Calculations on the (111) surface of YbTl3 [Pm-3m] (8.2 Å film) with DFT-HSE06 (remark: doubtful: it includes the strain energy of another functional's geometry) yield a surface formation energy of 0.47 J/m2.
Calculations on the (100) surface of GdKO3Pd [C2/m, No. 12] (6.3 Å film) with DFT-PBEsol yield a conduction band minimum below the vacuum level of 2.68 eV.
Calculations on a neutral Bi vacancy (next to 3 I, 2 S and 1 Te) in a sheet of Bi2STeI2 (36-atom cell) with DFT-HSE06 yield a vertical height h between the lowest and highest atoms of 4.187 angstrom, an average outward displacement of the defect's nearest neighbors of -0.338 angstrom and a maximum atomic displacement in the host lattice of 2.948 angstrom.
Calculations on Sb substituting for Pt (site 2 of 2) in ZrTa2Pt2Se10 [P3m1] (1 in 6) with HSE06+D3(BJ) yield a DOS near EF (about ±0.4 eV) of 0.284 states/eV per atom.
With mBEEF, we obtain for the (100) surface of BaMgS2 [Pmmn, No. 59] (12.5 Å film) a valence band maximum below the vacuum level of 5.15 eV.
Calculations on CrMo3Nb4 [P4/mmm, No. 123] with MACE-MPA-0 (machine-learned potential) yield a lowest optical phonon frequency at Γ (imaginary shown as negative) of 55.37 1/cm.
Calculations on Mo2PtRh [Pmm2, No. 25] with DFT-HSE06 yield a DOS near EF (about ±0.4 eV) of 0.465 states/eV per atom.
With DFT-PBEsol, we obtain for a neutral Bi vacancy in MoBiF6 [R-3] (32-atom cell) a total spin magnetic moment of the cell of 9 μ_B and a largest atomic spin magnetic moment of 1.890 μ_B.